SevenNet-0 (machine-learned potential) run on Ca2 N2 W1 (No. 12), (100) biaxial strain, ε = -1.5% finished: E_strain = 3.085 meV/atom, average in-plane stress (σxx + σyy)/2 (tensile > 0) = -2.035 GPa
LAK run on Co1 Mn1 Ni6 (No. 123), (001) biaxial strain, ε = +1.6% (remark: doubtful: it includes the strain energy of another functional's geometry) finished: E_strain = -10.55 meV/atom
PET-MAD-S 1.6 (machine-learned potential) run on In1 Na1 O1 (No. 123), (110) biaxial strain, ε = +1.5% finished: E_strain = 3.906 meV/atom, average in-plane stress (σxx + σyy)/2 (tensile > 0) = 2.450 GPa
DFT-PBE run on ZnSnPAs (I212121), -1% biaxial strain in the (001) plane finished: E_strain = 1.514 meV/atom, average in-plane stress (σxx + σyy)/2 (tensile > 0) = -0.953 GPa
PET-OMat-S (machine-learned potential) run on ordered Ge₀.₅Si₂.₅N₄ (No. 6), (001) biaxial strain, ε = +1% finished: E_strain = 2.828 meV/atom, average in-plane stress (σxx + σyy)/2 (tensile > 0) = 4.116 GPa
DFT-PBE run on ordered Mg₀.₇₅Zn₀.₂₅O (No. 221), under +0.75% shear between [001] and [110] finished: E_strain = 0.222 meV/atom, stress in shear = 0.946 GPa
rigid-ion Morse (force field) run on Mg1 O3 Zn2 (No. 8), (010) biaxial strain, ε = -1% finished: E_strain = 0.968 meV/atom, average in-plane stress (σxx + σyy)/2 (tensile > 0) = -1.267 GPa
DFT (LDA) run on Cu1 Mg1 Zn1 (No. 74), +2.4% uniaxial deformation along [100] (remark: doubtful) finished: E_strain = 3.801 meV/atom, uniaxial stress (+ tensile, − compressive) = 3.745 GPa
DFT-PBEsol run on scheelite-type CaMoO4 (I41/a), -1% biaxial strain in the (001) plane finished: E_strain = 1.399 meV/atom, average in-plane stress (σxx + σyy)/2 (tensile > 0) = -1.813 GPa
GFN1-xTB (tight binding) run on B3 N2 P1 (No. 44), -1.6% uniaxial deformation along [100] finished: E_strain = 3.502 meV/atom, uniaxial stress (+ tensile, − compressive) = -9.129 GPa
DFT-PBEsol run on TiNbO4 (Pmma), -2.25% uniaxial strain along [010] finished: E_strain = 1.493 meV/atom, uniaxial stress (+ tensile, − compressive) = -1.148 GPa
DFT-PBEsol run on K1 Nb1 O3 (No. 221), -1.2% uniaxial deformation along [111] finished: E_strain = 1.492 meV/atom, uniaxial stress (+ tensile, − compressive) = -2.960 GPa